crystal, space group, system, theory, remark, result
VTaTe4, P2/m, -, TPSS, -, density of states within about 0.2 eV of the Fermi level 0.501 states/eV per atom; spin polarisation near the Fermi level 15.64 %; largest spin moment on one atom 1.415 μB
ordered Zr0.4Ti0.6N, C2/m, +1.5% biaxial strain parallel to (001), r2SCAN, -, density of states within about 0.2 eV of the Fermi level 0.421 states/eV per atom
Ni2CuSn, Amm2, -, PBE, -, density of states within about 0.2 eV of the Fermi level 0.631 states/eV per atom
RuCo2, P-3m1, -, PBE, not the ground state, density of states within about 0.2 eV of the Fermi level 1.392 states/eV per atom; mean Fermi velocity 3.335 10⁵ m/s; spin polarisation near the Fermi level -25.57 %; largest spin moment on one atom 1.518 μB
rock-salt AlAs, Fm-3m, -, LAK, -, density of states within about 0.2 eV of the Fermi level 0.357 states/eV per atom; mean Fermi velocity 7.338 10⁵ m/s; energy relative to the wurtzite structure 502.9 meV/atom
VSnS4, P2/m, -0.8% uniaxial deformation along [001], LDA, -, "density of states within about 0.2 eV of the Fermi level 0.445 states/eV per atom; spin polarisation near the Fermi level 38.19 %; largest spin moment on one atom 0.733 μB; energy relative to the unstrained cell 0.474 meV/atom; uniaxial stress, positive in tension -1.094 GPa"
LaBiFe2O6, R3, -1.6% biaxial strain parallel to (0001), PBEsol, "doubtful: the cells may be in different spin or electronic states, so their differences needn't come from the stated change", "density of states within about 0.2 eV of the Fermi level 0.407 states/eV per atom; spin polarisation near the Fermi level -97.51 %; largest spin moment on one atom 3.200 μB; energy relative to the unstrained cell 4.227 meV/atom; mean in-plane stress, positive in tension -3.807 GPa"
HfZrTi2N4, Cm, +1.5% uniaxial deformation along [010], r2SCAN, -, density of states within about 0.2 eV of the Fermi level 0.392 states/eV per atom
RuNbO4, Cmmm, using the VNbO4 cell parameters, revPBE, -, density of states within about 0.2 eV of the Fermi level 0.514 states/eV per atom; spin polarisation near the Fermi level -36.32 %; largest spin moment on one atom 0.734 μB
MnRh2Ge, Fm-3m, using the MnCo2Ge cell parameters, PBE, -, "density of states within about 0.2 eV of the Fermi level 0.511 states/eV per atom; mean Fermi velocity 3.698 10⁵ m/s; spin polarisation near the Fermi level -15.37 %; largest spin moment on one atom 3.471 μB; Drude plasma energy (mean over directions) 4.771 eV; resistivity times mean free path, ρλ (mean over directions) 11.66 10⁻¹⁶ Ω m²"
Hf2Rh, I4/mcm, -1% biaxial strain parallel to (100), LDA, -, density of states within about 0.2 eV of the Fermi level 1.232 states/eV per atom
VH, Fm-3m, using the NiH cell parameters, PBEsol, -, density of states within about 0.2 eV of the Fermi level 0.671 states/eV per atom; mean Fermi velocity 3.743 10⁵ m/s; elastic constant C11 397.4 GPa; elastic constant C12 424.5 GPa; elastic constant C44 -63.12 GPa
NbReS2Se2, P3m1, -, PBE+D3(BJ), -, density of states within about 0.2 eV of the Fermi level 0.789 states/eV per atom
ZrPt2NiSi4, Pm, -1.2% uniaxial strain along [001], r2SCAN, -, density of states within about 0.2 eV of the Fermi level 0.484 states/eV per atom
Co5Pd3, C2/m, -3% uniaxial deformation along [010], vdW-DF-cx, -, density of states within about 0.2 eV of the Fermi level 1.026 states/eV per atom; spin polarisation near the Fermi level -73.39 %; largest spin moment on one atom 1.817 μB
Ga2AsBi, P-4m2, at 0.5 GPa, optB86b-vdW, -, density of states within about 0.2 eV of the Fermi level 0.425 states/eV per atom; mean Fermi velocity 9.835 10⁵ m/s
ordered ReSe1.5Te0.5, P3m1, -, optB88-vdW, -, density of states within about 0.2 eV of the Fermi level 1.055 states/eV per atom
Ta2VTiSi4, Pmm2, +2.25% [010]/[001] shear strain, r2SCAN, -, density of states within about 0.2 eV of the Fermi level 0.417 states/eV per atom; energy relative to the unstrained cell 3.100 meV/atom; shear stress 2.923 GPa
NbMoN2, P3m1, -, LDA, -, density of states within about 0.2 eV of the Fermi level 0.595 states/eV per atom; mean Fermi velocity 3.249 10⁵ m/s
Cs2AgAsCl6, P4/mmm, at 6 GPa, PBE, doubtful, density of states within about 0.2 eV of the Fermi level 0.118 states/eV per atom
Hf2ZrTiN4, Cmmm, +5.4% shear strain between [001] and [010], PW91, -, density of states within about 0.2 eV of the Fermi level 0.361 states/eV per atom
1T-TiSe2, P-3m1, at 3 GPa, LDA, -, density of states within about 0.2 eV of the Fermi level 0.341 states/eV per atom; mean Fermi velocity 4.062 10⁵ m/s
GdNi5, P6/mmm, -1.5% uniaxial deformation along [11-20], PBEsol, -, "density of states within about 0.2 eV of the Fermi level 1.102 states/eV per atom; spin polarisation near the Fermi level -12.59 %; largest spin moment on one atom 6.865 μB; energy relative to the unstrained cell 1.797 meV/atom; uniaxial stress, positive in tension -2.948 GPa"
CoCu, P63/mmc, -0.8% uniaxial deformation along [1-100], PBE, -, density of states within about 0.2 eV of the Fermi level 0.982 states/eV per atom; mean Fermi velocity 3.226 10⁵ m/s; spin polarisation near the Fermi level -64.86 %; largest spin moment on one atom 1.569 μB
Fe2AsBr, P-6m2, at 5 GPa, PBE, -, density of states within about 0.2 eV of the Fermi level 0.929 states/eV per atom; mean Fermi velocity 2.171 10⁵ m/s; spin polarisation near the Fermi level -49.35 %; largest spin moment on one atom 2.131 μB
NbTiN2, P4/mmm, on the lattice of HfTiN2, r2SCAN, -, density of states within about 0.2 eV of the Fermi level 0.492 states/eV per atom; mean Fermi velocity 7.484 10⁵ m/s; shear modulus (Hill average) 151.7 GPa; Young's modulus (Hill average) 384.1 GPa; elastic constant C11 466.8 GPa; elastic constant C12 220.5 GPa
Sn2TiSe3Te3, P3m1, -, PBE+D3(BJ), -, density of states within about 0.2 eV of the Fermi level 0.423 states/eV per atom
Cr2VTe4, C2/m, -2% biaxial strain parallel to (001), LDA, -, density of states within about 0.2 eV of the Fermi level 0.619 states/eV per atom; spin polarisation near the Fermi level 35.79 %; largest spin moment on one atom 2.830 μB
Co9Rh, Amm2, -, PBE, -, density of states within about 0.2 eV of the Fermi level 0.892 states/eV per atom; spin polarisation near the Fermi level -62.75 %; largest spin moment on one atom 1.769 μB
W2N, P-3m1, -, PBEsol, -, density of states within about 0.2 eV of the Fermi level 0.651 states/eV per atom; mean Fermi velocity 4.620 10⁵ m/s
Zn3SeTe2, P-3m1, -, r2SCAN, -, density of states within about 0.2 eV of the Fermi level 0.329 states/eV per atom
ZrMo2Cr, P2/m, -, LDA, -, density of states within about 0.2 eV of the Fermi level 0.766 states/eV per atom; mean Fermi velocity 4.902 10⁵ m/s